DFT results

r²SCAN predicts that cubic Ca6RuO8 (Fm-3m) has a mean on site force constant (Ca) of 151 N/m, a mean on site force constant (Ru) of 429 N/m and a mean on site force constant (O) of 148 N/m.
r²SCAN gives hexagonal Zr5Ga3 (P63/mcm) a mean on site force constant (Zr) of 122 N/m and a mean on site force constant (Ga) of 120 N/m.
r²SCAN gives trigonal TlPt2Se3 (P-3m1) a mean on site force constant (Tl) of 36 N/m, a mean on site force constant (Pt) of 223 N/m and a mean on site force constant (Se) of 156 N/m.
r2SCAN+U predicts that orthorhombic MgVO3 (Cmcm) has a mean on site force constant (Mg) of 189 N/m, a mean on site force constant (V) of 606 N/m and a mean on site force constant (O) of 251 N/m.